compound  space group  system  method  result
Sr4As2O  I4/mmm, No. 139  (001) surface, outermost layer Sr, subsurface As  r2SCAN+rVV10  vertical relaxation of surface strontium (negative towards the centre of the slab) -0.06 Å
Ba6Ni5O15  R32, No. 155  (01-12) surface, outermost layer O (out of BaO), subsurface O, Ni, O, 2 Ba (out of Ba2O) and 2 O  r2SCAN+U  vertical relaxation of surface oxygen (negative towards the centre of the slab) -0.16 Å
V6Si5  Ibam, No. 72  (010) surface, outermost layer half a layer of Si, subsurface VSi  r2SCAN  vertical relaxation of surface silicon (negative towards the centre of the slab) -0.34 Å
Heusler ScCu2Ga  -  (110) surface, outermost layer ScCu2Ga, subsurface ScCu2Ga  r2SCAN  vertical relaxation of surface scandium (negative towards the centre of the slab) 0.17 Å; vertical relaxation of surface copper (negative towards the centre of the slab) -0.06 Å; vertical relaxation of surface gallium (negative towards the centre of the slab) -0.10 Å
Pd2In3  P-3m1, No. 164  (01-11) surface, outermost layer In, subsurface Pd  r2SCAN  vertical relaxation of surface indium (negative towards the centre of the slab) -0.22 Å
La2MgZn4Ga3  P-4m2, No. 115  (112) surface, outermost layer ZnGa, subsurface La2MgZn2Ga  r2SCAN  vertical relaxation of surface zinc (negative towards the centre of the slab) -0.26 Å; vertical relaxation of surface gallium (negative towards the centre of the slab) -0.22 Å
BaAl2Si2  I4/mmm, No. 139  (103) surface, outermost layer Al, subsurface Si  r2SCAN  vertical relaxation of surface aluminum (negative towards the centre of the slab) -0.10 Å
YSi3  I4/mmm  (110) surface, ending in half a plane of YSi2 over Si  r2SCAN  vertical relaxation of surface yttrium (negative towards the centre of the slab) -0.28 Å
CsCl-type LaHg  Pm-3m  (110) surface, ending in LaHg over LaHg  r2SCAN  vertical relaxation of surface lanthanum (negative towards the centre of the slab) 0.04 Å; vertical relaxation of surface mercury (negative towards the centre of the slab) -0.19 Å
SrMgAu2Ga2  P-3m1  (10-10) surface, ending in half a plane of SrMg over AuGa  r2SCAN  vertical relaxation of surface strontium (negative towards the centre of the slab) -0.32 Å; vertical relaxation of surface magnesium (negative towards the centre of the slab) -0.18 Å
NiIrCuGa  F-43m, No. 216  (110) surface, outermost layer NiIrCuGa, subsurface NiIrCuGa  r2SCAN  vertical relaxation of surface nickel (negative towards the centre of the slab) -0.17 Å; vertical relaxation of surface iridium (negative towards the centre of the slab) -0.10 Å; vertical relaxation of surface copper (negative towards the centre of the slab) 0.13 Å; vertical relaxation of surface gallium (negative towards the centre of the slab) 0.09 Å
NdAgPb  P63mc  (10-10) surface, ending in AgPb over 2 Nd  r2SCAN  vertical relaxation of surface silver (negative towards the centre of the slab) -0.04 Å; vertical relaxation of surface lead (negative towards the centre of the slab) 0.08 Å
Sr2ZnHfS5  Cmc21, No. 36  (100) surface, outermost layer half a layer of Sr2ZnHfS5, subsurface Sr2ZnHfS5  r2SCAN  vertical relaxation of surface strontium (negative towards the centre of the slab) -0.17 Å; vertical relaxation of surface hafnium (negative towards the centre of the slab) -0.61 Å; vertical relaxation of surface zinc (negative towards the centre of the slab) -0.36 Å
Sc5NiCu4  P4/mmm, No. 123  (110) surface, outermost layer Sc5NiCu4, subsurface Sc5NiCu4  r2SCAN  vertical relaxation of surface nickel (negative towards the centre of the slab) -0.33 Å; vertical relaxation of surface copper (negative towards the centre of the slab) -0.24 Å
CaPtIn2  Cmcm, No. 63  (010) surface, outermost layer Ca, subsurface 2 In  r2SCAN  vertical relaxation of surface calcium (negative towards the centre of the slab) -0.19 Å
Ba4YMn3O12  R-3m, No. 166  (01-12) surface, outermost layer BaO, subsurface Ba  r2SCAN  vertical relaxation of surface barium (negative towards the centre of the slab) -0.27 Å; vertical relaxation of surface oxygen (negative towards the centre of the slab) -0.13 Å
Sc3CoC4  Immm, No. 71  (001) surface, outermost layer Sc, subsurface 2 C  r2SCAN  vertical relaxation of surface scandium (negative towards the centre of the slab) -0.08 Å
MnSc2TeO8  Cmmm, No. 65  (021) surface, outermost layer half a layer of O, subsurface half a layer of TeO2, half a layer of O and Sc  r2SCAN+U  vertical relaxation of surface oxygen (negative towards the centre of the slab) -0.10 Å
tetragonal barium molybdate  -  (001) surface, outermost layer 2 O, subsurface BaMo  r2SCAN  vertical relaxation of surface oxygen (negative towards the centre of the slab) -0.11 Å
bismuth oxytelluride (Bi2O2Te)  I4/mmm, No. 139  (001) surface, outermost layer half a layer of Te, subsurface Bi  r2SCAN  vertical relaxation of surface tellurium (negative towards the centre of the slab) -0.18 Å
ThSiSe  I4/mmm, No. 139  (001) surface, outermost layer Se, subsurface Th  r2SCAN  vertical relaxation of surface selenium (negative towards the centre of the slab) 0.07 Å
SrPd2Cu3  P6/mmm  (10-11) surface, ending in half a plane of Cu over Pd  r2SCAN  vertical relaxation of surface copper (negative towards the centre of the slab) -0.20 Å
DyCo(CN)6  P63/mmc  (11-20) surface, ending in 2 C over 2 N and DyCoC2N2  r2SCAN  vertical relaxation of surface carbon (negative towards the centre of the slab) -1.10 Å
Cu2V2O7  P-1  (001) surface, ending in half a plane of Cu over O, 2 O and V  r2SCAN  vertical relaxation of surface copper (negative towards the centre of the slab) -0.83 Å